Calculated properties

Crystal  Space group  System  Method  Remark  Result
MgAl₂O₄ with an amorphous structure  -  one He atom, lowest-energy site in one cell, centered 2.67 Å from the nearest atom of the pristine glass, shortest contact He–O 2.69 Å  r2SCAN+rVV10  not checked against measurements; a learned potential made the glass  ΔE_sol (free gas → dissolved state, negative if exothermic) 0.03 eV; zero-point correction to the dissolution energy 0.04 eV
the reaction Mo((CH3)3CN)2(N(CH3)2)2* → Mo((CH3)3CN)2(CH3NCH2)(N(CH3)2)* + H* on Mo(321) precovered with 3.0 N(CH3)2 per nm²  -  1.67 nm² cell  r2SCAN+rVV10//rev-vdW-DF2  the same calculation in rev-vdW-DF2 missed its lab check on clean surfaces' barriers; the program warned about an electronic state; an adsorbed state may be short-lived; further bonds break past the saddle  activation energy (E_a) relative to the adsorbed reactant state 0.38 eV
gaseous AlMe(SiH3)  -  name: methyl(silyl)aluminium  binary-encounter-Bethe (BEB) theory on G0W0 levels//ωB97X-D3(BJ)  not checked against measurements  total cross section for ionization by electron impact at 8 eV 0.152 Å²; total cross section for ionization by electron impact at 10 eV 0.669 Å²; total cross section for ionization by electron impact at 12 eV 1.43 Å²; total cross section for ionization by electron impact at 15 eV 3.34 Å²; total cross section for ionization by electron impact at 20 eV 6.48 Å²; total cross section for ionization by electron impact at 30 eV 10.2 Å²
single Cu atom adsorbed on Pt(111) at a biaxial strain of −3%  -  -  RPBE  not checked against measurements  lowest-barrier direction's hop activation energy 0.139 eV
amorphous In-Zn oxide (In:Zn = 1:2)  -  O atom (bonded to 2 In and 1 Zn at 1.97 to 2.12 Å), defect-free, quenched sample 7  r2SCAN  such values missed their lab check; a learned potential made the glass  C_Q(¹⁷O) 4.65 MHz; quadrupolar asymmetry 0.42
α-Al₂O₃  R-3c, #167  N-on-O substitution neighboring a Ga-on-Al substitution, charge +3, atom: O with 1 N at 1.49 Å and 3 Al at 1.86 to 2.18 Å, 1.5 Å from the defect  HSE06 ΔSCF on r2SCAN geometries  such values missed their lab check  ΔE_B(O 1s) relative to the perfect crystal 3.80 eV
Hf-doped wurtzite Zn₀.₆₇Mg₀.₃₃O with Hf on 4.17% of cation sites and charge-compensating vacancies on 4.17% of cation sites  -  stress-free, single Zn₂₈Mg₁₆Hf₂O₄₈ special quasirandom structure, collective polarization reversal through the hexagonal-BN-like intermediate  HSE06 on r2SCAN+rVV10 geometries  not checked against measurements  energy barrier to polarisation reversal, ΔE_b 27.9 meV per formula unit
zinc-blende GaAs  -  missing Ga atom neighboring a Si-on-Ga substitution, charge 0, Cs symmetry, local vibrational mode: the highest of 3  PBEsol at r2SCAN's lattice  the ground state's spin is unsure  vibrational wavenumber in the harmonic approximation using a cell with 64 sites and a single k point 371 cm^-1
a-In-Ga-O (cation ratio In:Ga = 3:1)  -  In atom (bonded to 6 O; 3.92 Å from the defect) at an O vacancy holding one H (charge +1; as H on metal; the missing O was bonded to 3 In; nearest metals In at 2.2 Å, In at 2.5 Å, In at 2.6 Å, In at 2.8 Å and Ga at 3.0 Å)  r2SCAN  such values missed their lab check, which had only other elements; a learned potential made the glass  C_Q(¹¹⁵In) 154 MHz; quadrupolar asymmetry 0.45
diamond cubic Si  -  interstitial H atom neighboring a substitutional S dopant, lowest-energy structure taken separately for each charge  HSE06  -  trap level E_t − E_v (+/0) 1.10 eV; dε(+1/0)/dP, referenced to the VBM -6 meV/GPa; linear pressure coefficient of E_CBM − ε(+1/0) -11 meV/GPa
an O vacancy near the interface of amorphous Al2O3 on ZnO(11-20)  -  1.7 Å into the amorphous Al2O3 from interface 1, at a site bonded to 3 Al  TASK  one site in one model; one charge is only metastable; a nearby site is lower; a lower state of another sort isn't counted; a lower structure may be missing; the same calculation in HSE06 missed its lab check  defect transition level (+2/+1) above E_V of ZnO 3.22 eV; defect transition level (+2/0) above E_V of ZnO 2.55 eV
gaseous SnHMe2  -  name: hydridodimethyltin  binary-encounter-Bethe (BEB) theory on G0W0 levels//ωB97X-D3(BJ)  not checked against measurements  total cross section for ionization by electron impact at 50 eV 11.4 Å²; total cross section for ionization by electron impact at 70 eV 11.6 Å²; total cross section for ionization by electron impact at 100 eV 10.8 Å²; total cross section for ionization by electron impact at 200 eV 8.08 Å²; total cross section for ionization by electron impact at 500 eV 4.53 Å²; total cross section for ionization by electron impact at 1000 eV 2.69 Å²
Zr(OH)₃-OZr(OH)₃ cluster model of ZrO₂ at the second transition state of zirconium–oxygen bond scission by HF₂⁻ in aqueous medium  -  6 further explicit waters, etchant at 1 mol/L, a path on which the metal first binds the new group; at this point: Zr-F forms  ωB97M-V/SMD//B3LYP-D4  -  Wiberg bond order (WBO) of the zirconium–oxygen bond to the leaving group 0.52; IAO charge on the central Zr atom 1.77 e; q_IAO(leaving O) -0.83 e; bond order (Wiberg) of the nascent Zr–F bond 0.12
polar orthorhombic (Pca21) Hf0.5Zr0.5O2 with Al on 3.12% of the cation sites and H on 1.56% of the anion sites  -  stress-free, one quasi-random Zr16Hf15AlO63H cell, lowest unconstrained path found for polarization reversal in 32 formula units  HSE06 on r2SCAN+rVV10 geometries  -  calculated band-gap energy (at the transition state) 5.9 eV
interstitial H in amorphous SnO2  -  156-atom sample no. 6  HSE06 (relaxed in HSE06) + transition-state theory with r2SCAN prefactors  a learned potential made the glass; the activation energy is too high, to judge by measurements on In-Ga-Zn oxides  activation energy for defect diffusion (charge +1, 100–400 °C) 1.30 eV; log10 of the diffusion pre-exponential factor D_0 in cm²/s, charge state +1, 100 to 400 °C -1.9
zinc-blende GaP  F-43m  interstitial Au  r2SCAN with HSE06 band edges  a lower state may be missing; spin-orbit coupling matters here, and is left out; less sure for a partly filled d or f shell; a charge may not be stable  trap level E_t − E_v (+/0) 1.47 eV; trap depth E_c − E_t (+/0) 0.79 eV; trap level E_t − E_v (0/−) 1.50 eV; trap depth E_c − E_t (0/−) 0.76 eV